Computed values

O vacancy near the amorphous Al₂O₃/amorphous InGa₃Zn₂O₈ interface, 0.3 Å into the amorphous InGa3Zn2O8 from interface 1 | DFT (r2SCAN) (remark: one site in one model; one charge is only metastable; the glass itself may hold the carrier; includes a wider rearrangement of the stack; a lower structure may be missing; the same calculation in HSE06 missed its lab check) | transition level above valence band of amorphous InGa3Zn2O8 (+2/+1) 2.19 eV | transition level above valence band of amorphous InGa3Zn2O8 (+2/0) 1.72 eV
an O vacancy near the interface of amorphous HfO2 on amorphous InGa3Zn2O8, 2.6 Å into the amorphous InGa3Zn2O8 from interface 2, at a site bonded to 1 Ga + 1 In + 1 Zn | TASK (remark: one site in one model; the glass itself may hold the carrier; not converged with the cell's size; a lower structure may be missing; the same calculation in HSE06 missed its lab check) | transition level above valence band of amorphous InGa3Zn2O8 (+2/0) 2.15 eV